Computed values

Compound	Case	Method	Remark	E_ad (negative values indicate attraction to the surface) [eV]
Mo(CO)₆ adsorbed on the α-quartz SiO₂ (0001) surface (9.7 geminal silanols nm⁻²)	intact molecule, surface coverage 0.70 nm^-2	ωB97M-V//r²SCAN+rVV10	the same calculation in r2SCAN+rVV10 missed its lab check	-0.60
CF4 adsorbed on Si(100)-(2×1), with one OH and one H on each dimer, and every OH on the same side of the row	coverage 0.85 per nm², intact	rev-vdW-DF2//r²SCAN+rVV10	not checked against measurements	-0.16